First-principles data

Formula  Symmetry  Theory  Mean atomic volume [Å³ per atom]
RbCr3O8  C2/m  r2SCAN+U  15.6
lead thorium fluoride (PbThF6)  P-6, hexagonal  HSE  17.2
K2NiO3  C2/c  r²SCAN  14.8
Ac5SbSe4  I4/mmm, tetragonal  r2SCAN+rVV10  32.7